Q: What does transition-state theory on optB88-vdW//r²SCAN+rVV10 give for dimethylbis(methylcyclopentadienyl)hafnium adsorbed on a full inhibitor layer of bis(dimethylamino)dimethylsilane (bound by SiMe2(NMe2)2 → SiC4H12N* + C2H6N*; 1.3 per nm²) on bare W(110) slab (simulation cell cross-section 1.48 nm²) (remark: not checked against measurements; with estimated vibrations)?
A: The Arrhenius parameter Ea of molecular desorption at 250 °C is 0.72 eV, the log10(k_des/s⁻¹) for molecular desorption at 150 °C is 9.7, the log10(k_des/s⁻¹) for molecular desorption at 250 °C is 11.4 and the log10(k_des/s⁻¹) for molecular desorption at 350 °C is 12.5.

Task: estimate the transition-state theory on ωB97M-V//r²SCAN+rVV10 result for the reaction O-[C3H9Si]* + HfCp(OMe)3 → O-Hf(C5H5)(OMe)2* + [C3H9Si]OMe (HfCp(OMe)3 = (cyclopentadienyl)trimethoxohafnium) at a full inhibitor layer of (dimethylamino)trimethylsilane (bound by SiMe3(NMe2) + H* → SiC3H9* + C2H7N; 2.5 per nm²), less one molecule per cell, on amorphous HfO2 surface bearing 6.7 OH groups per nm² (1.19 nm² surface unit cell, gas-phase pressure of 10 Pa) (remark: not checked against measurements; from a constrained structure, not a true saddle; one patch of a glass that a learned potential made; with estimated vibrations).
Answer: log10 of the net rate per site in s⁻¹ at 150 °C, for this reaction in the absence of competing ones -1.5, log10 of the net rate per site in s⁻¹ at 250 °C, for this reaction in the absence of competing ones -1.2 and log10 of the net rate per site in s⁻¹ at 350 °C, for this reaction in the absence of competing ones -2.0

Task: estimate the r²SCAN+rVV10 result for the reaction Mo(cht)(CO)3 → Mo(cht)(CO)2* + CO* (and then CO leaves to the gas; Mo(cht)(CO)3 = tricarbonyl(cycloheptatriene)molybdenum) at a full inhibitor layer of ethanol (bound by EtOH → C2H5O* + ½ H2; 6.7 per nm²) on bare TiN(100) surface (simulation cell cross-section 1.78 nm²) (remark: not checked against measurements).
Answer: reaction energy to the adsorbed products, relative to the separated reactants 1.21 eV and ΔE, separated reactants → separated products 1.52 eV

Q: What does transition-state theory on optB88-vdW//r²SCAN+rVV10 give for tris(acetylacetonato)ruthenium adsorbed on a full inhibitor layer of (dimethylamino)trimethylsilane (bound by SiMe3(NMe2) → SiC5H14N* + ½ H2; 1.9 per nm²), less one molecule per cell, on bare Ru(0001) slab (1.57 nm² surface unit cell, gas-phase pressure of 10 Pa) (remark: not checked against measurements; with estimated vibrations)?
A: The log10(equilibrium coverage) of the molecularly adsorbed species at 250 °C, as a fraction of sites and with reactions neglected is -7.5.

Task: estimate the rev-vdW-DF2//r²SCAN+rVV10 result for bis(hexafluoroacetylacetonato)copper adsorbed on a full inhibitor layer of (dimethylamino)trimethylsilane (bound by SiMe3(NMe2) + H* → SiC3H9* + C2H7N; 2.8 per nm²) on amorphous SiO2 with 4.1 OH per nm² (1.45 nm² cell) (remark: not checked against measurements; crowded by its periodic images; one patch of a glass that a learned potential made; the slab has a lower form).
Answer: molecular adsorption energy (negative if bound) -0.69 eV

Task: estimate the transition-state theory on r²SCAN+rVV10 result for the reaction O-[C3H9Si]* + Hf(NMe2)4 → O-Hf(NMe2)3* + [C3H9Si]NMe2 (Hf(NMe2)4 = tetrakis(dimethylamido)hafnium) at a full inhibitor layer of (dimethylamino)trimethylsilane (bound by SiMe3(NMe2) → SiC3H9* + C2H6N*; 1.1 per nm²) on (2×1)-O/Mo(110) with 1/2 ML of O at 3-fold sites (1.82 nm² surface unit cell, gas-phase pressure of 10 Pa) (remark: not checked against measurements; from a constrained structure, not a true saddle; the top is only an upper limit; the top may be a constrained point on the way into the layer; with estimated vibrations).
Answer: log10(ν / s⁻¹) of the reaction out of the adsorbed state at 250 °C 7.8 and lg(k/s⁻¹) for the reaction starting from the adsorbed state, 250 °C -9.8

Q: What does r²SCAN+rVV10 give for the reaction C4H9S* → C4H8 + SH* at a full inhibitor layer of butanethiol (bound by BuSH → C4H9S* + ½ H2; 5.6 per nm²) on bare Cu(110) slab (simulation cell cross-section 1.08 nm²) (remark: this method missed its lab check on layers' densities and losses; a surface atom is also pulled from its site; other bonds change too)?
A: The reaction energy with products adsorbed is 1.04 eV, the reaction energy with products at infinite separation is 1.62 eV and the reaction energy for desorption of the gaseous product is 0.58 eV.

Task: estimate the transition-state theory on r²SCAN+rVV10 result for the reaction Ru(tmm)(CO)3 → RuC7H6O3* (in which the surface's O-H bond parts; Ru(tmm)(CO)3 = tricarbonyl(trimethylenemethane)ruthenium) at a full inhibitor layer of (dimethylamino)trimethylsilane (bound by SiMe3(NMe2) + H* → SiC3H9* + C2H7N; 2.8 per nm²), less one molecule per cell, on hydroxylated w-ZnO(0001) with 5.6 bridging OH nm⁻² (1.44 nm² surface unit cell, gas-phase pressure of 10 Pa) (remark: not checked against measurements; other bonds change too; the polar slab has an unscreened field; with estimated vibrations).
Answer: log10 of the reverse rate constant in s⁻¹ at 250 °C 4.1